Crystal  Case  Theory  Remark  Result
Ti at the Σ13 (320)[001] symmetric tilt grain boundary in fcc Cu  one solute atom per 0.69 nm²  DFT-r2SCAN  not checked against measurements  free-surface segregation energy from a substitutional site in bulk Cu (negative if bound) (solute left where the cleavage finds it) 0.21 eV
reaction Mo((CH3)3CN)2(N(CH3)2)(NH2)* → Mo((CH3)3CN)2(N(CH3)2)(NH)* + H* on Mo/N-terminated β-Mo2N(001)  -  r2SCAN+rVV10//rev-vdW-DF2  this method puts whole depositions too far uphill; the program warned about an electronic state  reaction energy (each species adsorbed separately) 0.31 eV
aqueous reaction H3PO4 + H10O7Si5 (SMILES O[Si]1(O)O[SiH2]O[SiH2]O[SiH2]O[SiH2]O1) → Si(OH)2(OP(O)(OH)2)(OSiH2OSiH2OSiH2OSiH2OH)  undissociated molecules at 1 mol/L in pure water, no explicit solvent  ωB97M-V/SMD//B3LYP-D4  checked against only a few measurements  Gibbs energy of reaction at 25 °C 21.1 kJ/mol; electronic energy of reaction -38.5 kJ/mol
Mo(CH2CHCH2)(CO)* fragmentation step giving Mo(CH2CHCH2)* + CO* on an Mo(321) slab  -  r2SCAN+rVV10//rev-vdW-DF2  this method puts whole depositions too far uphill  reaction energy (each species adsorbed separately) 0.47 eV
O atom loss from gaseous POF to form PF  -  r2SCAN-D4//ωB97X-D3(BJ)  not checked against measurements  bond dissociation energy at 0 K 6.91 eV
fragmentation of adsorbed Al(CH3)2ClF into Al(CH3)ClF and CH3 adspecies on Al-terminated Al3Ti(110)  -  rev-vdW-DF2  this method puts whole depositions too far uphill  reaction energy (each species adsorbed separately) -0.10 eV
bare a-Al2O3  reaction Ru(EtCp)2 → Ru(EtCp)* + EtCp* (Ru(EtCp)2 = bis(ethylcyclopentadienyl)ruthenium), 1.11 nm² cell, gas at 10 Pa  transition-state theory on ωB97M-V//r2SCAN+rVV10  r2SCAN+rVV10 missed its lab check on sticking probabilities; includes a rearrangement of the surface; one patch of a glass that a learned potential made; the product can fall back, so it assumes a further step that takes 1 s; the saddle covers only part of the step  log10 of the net rate per site in s⁻¹, ignoring competing reactions (150 °C) -22.3; log10 of the net rate per site in s⁻¹, ignoring competing reactions (250 °C) -17.9; log10 of the net rate per site in s⁻¹, ignoring competing reactions (350 °C) -16.0; log10 of the net rate per site in s⁻¹, ignoring competing reactions (450 °C) -15.7
gas-phase reaction MnCp2 + HF → MnCpF + CpH  -  r2SCAN-D4//PBE0-D3(BJ)  not checked against measurements; a ground state's spin is unsure  reaction enthalpy at 298 K -22.5 kJ/mol